DFT results

According to BLYP, tetragonal ScCs$_{2}$I$_{5}$ in P4/mmm has a calculated VBM–CBM gap of 1.97 eV.